Within PBEsol, a neutral O vacancy (site 7 of 8) in LiV3O8 [P21/m] (48-atom cell) (remark: doubtful: the moment doesn't fit the electron count, so bands are partly filled on this k-mesh) is found to have a net spin moment of the cell of 1.333 μB and a largest spin moment on one atom of 0.617 μB.
A neutral Cu antisite on the Pd site (5-fold site) in La₂Pd₃CuAl₄ [P4̄m2] (supercell size: 30 atoms, reference: pure elements) was studied in SOGGA (remark: doubtful: it includes the strain energy of another functional's geometry), where its formation energy equals 1.23 eV.
Within vdW-DF-cx, Ti3Au3Zn3AlGa2 [P-1] (remark: doubtful: it includes the strain energy of another functional's geometry) is found to have an energy of mixing from TiAuZnGa and TiAuZnAl in the Pmmm structure of 0.251 meV/atom.
Sr₂PdIn₂Sn₄ [I4/mmm] was studied in r2SCAN, where its lattice constant a equals 7.076 Å, its lattice constant c equals 9.828 Å, its density equals 6.655 g/cm³, its mean distance to the nearest neighbour equals 2.909 Å and its shortest distance between two atoms equals 2.735 Å.
As substituting for Zn (6-fold site) in Zr₃Zn₃N [Fd3̄m] (1-in-12 replacement) was studied in r2SCAN, where its density of states within about 0.4 eV of the Fermi level equals 0.561 states/eV per atom.
Within PBEsol+D3, a neutral N vacancy in zinc germanium nitride [I4̄2d] (supercell size: 32 atoms, reference: pure elements) (remark: doubtful: it includes the strain energy of another functional's geometry) is found to have a formation energy of 3.27 eV.
Within PET-OMat-S (machine-learned potential), an IrIn₅(100) slab [I4/mcm] (film 3.5 angstroms in thickness) is found to have a surface energy of 0.57 J/m².
A neutral Fe antisite on the Hf site in HfFeCo₄ [F4̄3m] (24-site supercell) was studied in PBEsol+DMFT, where its largest lasting moment of a d shell in the paramagnet equals 2.627 μB and its largest instantaneous moment of a d shell equals 2.819 μB.
Pt substituting for Ti in L12 TiIr₃ [Pm3̄m] (1-in-8 replacement) was studied in PBEsol, where its density of states within about 0.4 eV of the Fermi level equals 0.747 states/eV per atom.
Within PBEsol, a V₂PdAgS₄(112̄0) slab [P3̄m1] (film 4.7 angstroms in thickness) is found to have a density of states within about 0.2 eV of the Fermi level of 0.803 states/eV per atom.
A neutral Cu vacancy in Ba₃CuIn [C2/m] (30-site supercell) was studied in r2SCAN, where its density of states within about 0.4 eV of the Fermi level equals 1.000 states/eV per atom.
The (101) surface of Nb2Co [I4/mcm] (9.6 Å film) was studied in r2SCAN+rVV10, where its surface energy equals 3.03 J/m².
Within HSE06, a TlPbBr₃(100) slab [Cmcm] (film 8.7 angstroms in thickness) is found to have an electron affinity of 2.85 eV.
SnGeSe₄ [C2/c] was studied in HSE12, where its theoretical smallest direct gap equals 1.261 eV.
Within PBEsol, a neutral As antisite on the Cu site in CsRb₃Cu₂As₂ [Pm] (supercell size: 32 atoms, reference: pure elements) is found to have a formation energy of 0.04 eV.
Within PBEsol, a neutral Nb vacancy in Be₁₂Nb [I4/mmm] (52-atom supercell, Nb-rich conditions) is found to have a formation energy of 4.04 eV.
a HfAgZn(112̄0) slab [P6̄m2] (film 4.5 angstroms in thickness) was studied in PET-MAD-S 1.6 (machine-learned potential), where its surface energy equals 1.50 J/m².
a TiAgAl₂(110) slab [P4mm] (film 10.5 angstroms in thickness) was studied in PET-OMat-S (machine-learned potential), where its surface energy equals 1.14 J/m².
Pd substituting for Si in A15 Nb3Si [Pm-3n] (1 in 8) was studied in r2SCAN, where its density of states within about 0.4 eV of the Fermi level equals 0.968 states/eV per atom.
Sc₅SiSe₂S₂ [C2/m] was studied in HSE06, where its volume equals 19.2 Å³ per atom.
Mn₂FePtNi₄ [Cmmm] was studied in r2SCAN+rVV10, where its magnetic moment equals 1.70 μB per atom.
Within r2SCAN, Cl substituting for S (site 1 of 4) in CsCrP₂S₇ [C2] (1-in-28 replacement) is found to have a substitution energy of 0.44 eV.
Within r2SCAN, InAl₅P₃As₃ [P3m1] is found to have a lattice constant a of 3.702 Å and a lattice constant c of 18.03 Å.
Within HSE06, LiAlSi₂O₆ [C222] is found to have a theoretical widest gap near the Fermi level of 6.850 eV and a theoretical gap between filled and empty levels of 6.850 eV.
Zn substituting for Cd in wurtzite cadmium telluride [P6₃mc] (1-in-18 replacement) was studied in r2SCAN, where its lattice constant a equals 4.614 Å, its lattice constant c equals 7.568 Å, its mean distance from the doped site to its 4 nearest neighbours equals 2.679 Å and its change in volume per atom equals -1.146 %.
Within SevenNet-l3i5 (machine-learned potential), SrPtSn₃ [Fmm2] is found to have an elastic constant C44 of 0.85 GPa, a Poisson's ratio (Hill average) of 0.466, a longitudinal speed of sound in a polycrystal of 3.022 km/s, a transverse speed of sound in a polycrystal of 0.759 km/s and an elastic Debye temperature of 85.89 K.
Within HSE06, a 2D sheet of WOF₃ [Cmcm] (N = 2 layers) is found to have a theoretical band gap of 0.00 eV.
H substituting for O (2-fold site) in palmierite-type strontium orthovanadate (1-in-16 replacement) was studied in PBEsol, where its net spin moment of the cell equals 1 μB and its largest spin moment on one atom equals 0.572 μB.
Co₆HfZr₂Si₆ [I4/mmm] was studied in PBEsol+DMFT, where its largest lasting moment of a d shell in the paramagnet equals 0.135 μB and its largest instantaneous moment of a d shell equals 1.353 μB.
Within PBEsol, BaAgNiF₆ [C2] is found to have a magnetic moment of 0.11 μB per atom.
a Zr₂Co₃Si₄(110) slab [Cmce] (film 9.6 angstroms in thickness) was studied in PET-OMat-S (machine-learned potential), where its surface energy equals 2.08 J/m².
The (110) surface of Sc4Zr5 [I4/mmm] (20.2 Å film) was studied in mBEEF, where its theoretical band gap equals 0.00 eV.